Simulation summary

| compound | space group | case | theory | remark | γ_surf [J m⁻²] | measured |
|---|---|---|---|---|---|---|
| TiFe3Co2 | Cmmm | (100) facet, t_film = 6.0 Å | DFT (PBE) | doubtful | 2.31 | - |
| InPb4Te5 | I4/mmm | (100) facet, t_film = 4.5 Å | PET-MAD-S 1.6 (machine-learned potential) | - | 0.22 | - |
| rock-salt ZnO | Fm-3m | (001) surface, 4.3 Å film | DFT-LDA | doubtful: it includes the strain energy of another functional's geometry | 1.03 | - |
| CaF2-type CoSi2 | - | (111) facet, t_film = 12.3 Å | DFT (PBEsol) | - | 1.71 | - |
| InYAl2N4 | P3m1 | (11-20) facet, t_film = 8.5 Å | DFT (PBEsol) | doubtful: it includes the strain energy of another functional's geometry | 1.08 | - |
| zinc blende BeTe | - | (110) facet, t_film = 7.9 Å | LAK | doubtful: it includes the strain energy of another functional's geometry | 0.43 | - |
| ordered Sc0.75Al0.25N | C2/m | (010) facet, t_film = 6.2 Å | PET-MAD-S 1.6 (machine-learned potential) | - | 2.68 | - |
| Co3Al4 | C2/m | (001) facet, t_film = 9.0 Å | MACE-MPA-0 (machine-learned potential) | - | 1.56 | - |
| FeSb | P63/mmc | (11-20) facet, t_film = 8.0 Å | DFT (PBEsol) | doubtful: it includes the strain energy of another functional's geometry | 1.54 | - |
| ordered Zr0.5Ti0.5Si | Pmc21 | (010) facet, t_film = 15.5 Å | SevenNet-l3i5 (machine-learned potential) | - | 2.04 | - |
| CsCl-type HfRu | - | (110) facet, t_film = 6.8 Å | PET-MAD-S 1.6 (machine-learned potential) | - | 2.68 | - |
| WTiC2 | R-3m | (11-20) facet, t_film = 9.1 Å | PET-OMat-S (machine-learned potential) | - | 2.60 | - |
| ordered NiGe0.5Si0.5 | Pmc21 | (010) facet, t_film = 17.2 Å | DFT-LDA | doubtful: it includes the strain energy of another functional's geometry | 2.34 | - |
| cubic BAs | F-43m | (110) surface, 13.5 Å film | DFT (PBE) | - | 1.46 | - |
| Ge4Si3C | R3m | (11-20) facet, t_film = 3.7 Å | PET-OMat-S (machine-learned potential) | - | 0.56 | - |
| Ag3Al4 | R3m | (11-20) facet, t_film = 7.3 Å | MACE-MPA-0 (machine-learned potential) | - | 0.85 | - |
| FeCoB | Ima2 | (010) facet, t_film = 7.5 Å | DFT (PBEsol) | - | 3.57 | - |
| rutile (TiO2) | - | (110) facet, t_film = 6.5 Å | DFT (PBEsol) | - | 0.44 | TiO2 (rutile, P42/mnm): mean surface energy = 2.2 J/m² (surface enthalpy) |
| RhCuAl4 | I422 | (100) facet, t_film = 9.1 Å | r2SCAN meta-GGA | doubtful: it includes the strain energy of another functional's geometry | 1.58 | - |
| D023 HfAl3 | - | (100) facet, t_film = 4.0 Å | r2SCAN+rVV10 | doubtful: it includes the strain energy of another functional's geometry | 2.00 | - |
| Ni2B | I4/mcm | (100) facet, t_film = 7.5 Å | DFT-LDA | doubtful: it includes the strain energy of another functional's geometry | 3.27 | - |
| VPtNi | C2/c | (001) facet, t_film = 4.3 Å | DFT (PBEsol) | - | 2.23 | - |
| ordered SrCaSi0.5Ge0.5 | Pmn21 | (100) facet, t_film = 9.8 Å | PW91 | doubtful: it includes the strain energy of another functional's geometry | 0.72 | - |
| NbSiC2 | R3m | (11-20) facet, t_film = 9.6 Å | PET-OMAD-S (machine-learned potential) | - | 1.94 | - |